At the r2SCAN with spin–orbit coupling level, LiSbTe3O12 (P2) shows a VB spin splitting of 0.00 meV and a magnitude of the conduction-band spin splitting of 0.00 meV.
At the r2SCAN with spin–orbit coupling level, Br6 Li2 Sn1 (No. 148) shows a VB spin splitting of 0.00 meV, a linear-in-k valence-band spin-splitting parameter of 0.00 eV Å, a magnitude of the conduction-band spin splitting of 0.00 meV and a conduction-band spin-splitting coefficient α of 0.00 eV Å.
At the r2SCAN with spin–orbit coupling level, Y6C3SeS2 (C2/m) shows a VB spin splitting of 0.00 meV, a linear-in-k valence-band spin-splitting parameter of 0.00 eV Å, a magnitude of the conduction-band spin splitting of 0.00 meV and a conduction-band spin-splitting coefficient α of 0.00 eV Å.
According to r2SCAN with spin–orbit coupling, F8 K1 Tc1 (No. 129) has a VB spin splitting of 0.00 meV, a linear-in-k valence-band spin-splitting parameter of 0.00 eV Å, a magnitude of the conduction-band spin splitting of 0.00 meV and a conduction-band spin-splitting coefficient α of 0.00 eV Å.
According to r2SCAN with spin–orbit coupling, La2 Sr1 Te4 (No. 122) has a VB spin splitting of 0.00 meV, a magnitude of the conduction-band spin splitting of 0.00 meV and a conduction-band spin-splitting coefficient α of 0.06 eV Å.
At the r2SCAN with spin–orbit coupling level, C<sub>7</sub>H<sub>7</sub>NO<sub>2</sub>S (No. 14) shows a VB spin splitting of 0.00 meV, a linear-in-k valence-band spin-splitting parameter of 0.00 eV Å, a magnitude of the conduction-band spin splitting of 0.00 meV and a conduction-band spin-splitting coefficient α of 0.00 eV Å.
At the r2SCAN with spin–orbit coupling level, Ag1 Br6 Fr2 Sb1 (No. 225) shows a VB spin splitting of 0.00 meV, a linear-in-k valence-band spin-splitting parameter of 0.00 eV Å, a magnitude of the conduction-band spin splitting of 0.00 meV and a conduction-band spin-splitting coefficient α of 0.00 eV Å.
According to r2SCAN with spin–orbit coupling, In2S5 (C2/c) has a VB spin splitting of 0.00 meV, a linear-in-k valence-band spin-splitting parameter of 0.00 eV Å, a magnitude of the conduction-band spin splitting of 0.00 meV and a conduction-band spin-splitting coefficient α of 0.00 eV Å.
According to r2SCAN with spin–orbit coupling, Ba1 Cu2 F8 (No. 82) has a VB spin splitting of 14 meV and a magnitude of the conduction-band spin splitting of 4 meV.
At the r2SCAN with spin–orbit coupling level, Na<sub>6</sub>(PO<sub>4</sub>)<sub>2</sub>·H<sub>2</sub>O (No. 15) shows a VB spin splitting of 0.00 meV, a linear-in-k valence-band spin-splitting parameter of 0.00 eV Å, a magnitude of the conduction-band spin splitting of 0.00 meV and a conduction-band spin-splitting coefficient α of 0.00 eV Å.
At the r2SCAN with spin–orbit coupling level, Ra3 Se2 Te1 (No. 164) shows a VB spin splitting of 0.00 meV, a linear-in-k valence-band spin-splitting parameter of 0.00 eV Å, a magnitude of the conduction-band spin splitting of 0.00 meV and a conduction-band spin-splitting coefficient α of 0.00 eV Å.
According to r2SCAN with spin–orbit coupling, TiSnCl6 (C2/m) has a VB spin splitting of 0.00 meV, a linear-in-k valence-band spin-splitting parameter of 0.00 eV Å, a magnitude of the conduction-band spin splitting of 0.00 meV and a conduction-band spin-splitting coefficient α of 0.00 eV Å.
According to r2SCAN with spin–orbit coupling, SrCa2WN4 (Pmn21) has a VB spin splitting of 0.00 meV and a magnitude of the conduction-band spin splitting of 4 meV.
According to r2SCAN with spin–orbit coupling, RbSrVS4 (P21/m) has a VB spin splitting of 0.00 meV, a linear-in-k valence-band spin-splitting parameter of 0.00 eV Å, a magnitude of the conduction-band spin splitting of 0.00 meV and a conduction-band spin-splitting coefficient α of 0.00 eV Å.
At the r2SCAN with spin–orbit coupling level, Ba1 Ca2 Mg1 O8 Si2 (No. 164) shows a VB spin splitting of 0.00 meV, a linear-in-k valence-band spin-splitting parameter of 0.00 eV Å, a magnitude of the conduction-band spin splitting of 0.00 meV and a conduction-band spin-splitting coefficient α of 0.00 eV Å.
According to r2SCAN with spin–orbit coupling, Ag2 Te4 Th1 Tl2 (No. 12) has a VB spin splitting of 0.00 meV, a linear-in-k valence-band spin-splitting parameter of 0.00 eV Å, a magnitude of the conduction-band spin splitting of 0.00 meV and a conduction-band spin-splitting coefficient α of 0.00 eV Å.
At the r2SCAN with spin–orbit coupling level, Cs4CaCd3F12 (Im-3m) shows a VB spin splitting of 0.00 meV, a linear-in-k valence-band spin-splitting parameter of 0.00 eV Å, a magnitude of the conduction-band spin splitting of 0.00 meV and a conduction-band spin-splitting coefficient α of 0.00 eV Å.
At the r2SCAN with spin–orbit coupling level, Ba1 Ca1 O4 Ti1 (No. 11) shows a VB spin splitting of 0.00 meV, a linear-in-k valence-band spin-splitting parameter of 0.00 eV Å, a magnitude of the conduction-band spin splitting of 0.00 meV and a conduction-band spin-splitting coefficient α of 0.00 eV Å.
At the r2SCAN with spin–orbit coupling level, Bi1 K3 La2 S6 (No. 12) shows a VB spin splitting of 0.00 meV, a linear-in-k valence-band spin-splitting parameter of 0.00 eV Å, a magnitude of the conduction-band spin splitting of 0.00 meV and a conduction-band spin-splitting coefficient α of 0.00 eV Å.
According to r2SCAN with spin–orbit coupling, Au2 Te4 Th1 Tl2 (No. 12) has a VB spin splitting of 0.00 meV, a linear-in-k valence-band spin-splitting parameter of 0.00 eV Å, a magnitude of the conduction-band spin splitting of 0.00 meV and a conduction-band spin-splitting coefficient α of 0.00 eV Å.
According to r2SCAN with spin–orbit coupling, AuInS (P21/c) has a VB spin splitting of 0.00 meV, a linear-in-k valence-band spin-splitting parameter of 0.00 eV Å, a magnitude of the conduction-band spin splitting of 0.00 meV and a conduction-band spin-splitting coefficient α of 0.00 eV Å.
At the r2SCAN with spin–orbit coupling level, Tl2Ca(CO3)2 (R-3m) shows a VB spin splitting of 0.00 meV, a linear-in-k valence-band spin-splitting parameter of 0.00 eV Å, a magnitude of the conduction-band spin splitting of 0.00 meV and a conduction-band spin-splitting coefficient α of 0.00 eV Å.
According to r2SCAN with spin–orbit coupling, Cs1 Na1 S2 Zn1 (No. 15) has a VB spin splitting of 0.00 meV, a linear-in-k valence-band spin-splitting parameter of 0.00 eV Å, a magnitude of the conduction-band spin splitting of 0.00 meV and a conduction-band spin-splitting coefficient α of 0.00 eV Å.
According to r2SCAN with spin–orbit coupling, Cs1 Li1 Mg1 S2 (No. 12) has a VB spin splitting of 0.00 meV, a linear-in-k valence-band spin-splitting parameter of 0.00 eV Å, a magnitude of the conduction-band spin splitting of 0.00 meV and a conduction-band spin-splitting coefficient α of 0.00 eV Å.
According to r2SCAN with spin–orbit coupling, C<sub>8</sub>H<sub>3</sub>B<sub>2</sub>Br<sub>4</sub>MnO<sub>3</sub> (No. 2) has a VB spin splitting of 0.00 meV, a linear-in-k valence-band spin-splitting parameter of 0.00 eV Å, a magnitude of the conduction-band spin splitting of 0.00 meV and a conduction-band spin-splitting coefficient α of 0.00 eV Å.
At the r2SCAN with spin–orbit coupling level, In1 Li1 S4 Zr1 (No. 74) shows a VB spin splitting of 0.00 meV, a linear-in-k valence-band spin-splitting parameter of 0.00 eV Å, a magnitude of the conduction-band spin splitting of 0.00 meV and a conduction-band spin-splitting coefficient α of 0.00 eV Å.
According to r2SCAN with spin–orbit coupling, RbKSe2 (P-62m) has a VB spin splitting of 0.00 meV and a magnitude of the conduction-band spin splitting of 0.00 meV.
According to r2SCAN with spin–orbit coupling, Ba2 In1 Lu1 Se5 (No. 36) has a VB spin splitting of 0.00 meV, a linear-in-k valence-band spin-splitting parameter of 0.16 eV Å, a magnitude of the conduction-band spin splitting of 0.00 meV and a conduction-band spin-splitting coefficient α of 0.14 eV Å.
According to r2SCAN with spin–orbit coupling, C14H15N5S (P-1) has a VB spin splitting of 0.00 meV, a linear-in-k valence-band spin-splitting parameter of 0.00 eV Å, a magnitude of the conduction-band spin splitting of 0.00 meV and a conduction-band spin-splitting coefficient α of 0.00 eV Å.
According to r2SCAN with spin–orbit coupling, C<sub>15</sub>H<sub>11</sub>BrF<sub>3</sub>NO<sub>2</sub>S (No. 4) has a VB spin splitting of 3 meV and a magnitude of the conduction-band spin splitting of 0.00 meV.
According to r2SCAN with spin–orbit coupling, elpasolite Rb<sub>2</sub>KYF<sub>6</sub> (No. 225) has a VB spin splitting of 0.00 meV, a linear-in-k valence-band spin-splitting parameter of 0.00 eV Å, a magnitude of the conduction-band spin splitting of 0.00 meV and a conduction-band spin-splitting coefficient α of 0.00 eV Å.
At the r2SCAN with spin–orbit coupling level, Cs2 O4 Ta1 Tl1 (No. 44) shows a VB spin splitting of 27 meV and a magnitude of the conduction-band spin splitting of 24 meV.